SevenNet-0 (machine-learned potential) gives LaTiO3 (No. 140) a formation energy per atom of -3.26 eV/atom.
PBEsol gives ordered Ba0.5Sr0.5PbO3 (No. 123) a formation energy per atom of -1.73 eV/atom.
LDA predicts that Ta2NbN3 (No. 156) (remark: doubtful: it includes the strain energy of another functional's geometry) has a formation energy per atom of -1.09 eV/atom.
LAK predicts that ordered Si0.5Ge2.5Sb4 (No. 6) (remark: doubtful: it includes the strain energy of another functional's geometry) has a formation energy per atom of 0.35 eV/atom.
LAK predicts that TaZrN2 (No. 174) (remark: doubtful: it includes the strain energy of another functional's geometry) has a formation energy per atom of -1.40 eV/atom.
r2SCAN+rVV10 gives NiN6H12O4 (No. 12) a formation energy per atom of -0.48 eV/atom.
PBE predicts that MgCd6O7 (C2/m) (remark: doubtful: it includes the strain energy of another functional's geometry) has a formation energy per atom of -1.20 eV/atom.
r2SCAN gives TiNi2Au (No. 225) a formation energy per atom of -0.28 eV/atom.
RPBE+D3 gives ordered In0.5Al0.5Sb (No. 156) (remark: doubtful: it includes the strain energy of another functional's geometry) a formation energy per atom of -0.13 eV/atom.
LDA gives SnGe2SiO8 (P2) (remark: doubtful: it includes the strain energy of another functional's geometry) a formation energy per atom of -2.21 eV/atom.
PBE predicts that ordered In0.75Ga0.25P (No. 217) has a formation energy per atom of 0.17 eV/atom.
PBEsol gives HfNF (No. 216) a formation energy per atom of -2.48 eV/atom.